DFT results

| crystal | space group | functional | m_e* along b [m₀] | electron effective mass along the a axis [m₀] | effective electron mass along c* [m₀] |
|---|---|---|---|---|---|
| Na₃Y₂US₆ | C2/m | r2SCAN | 0.49 | 0.50 | 0.73 |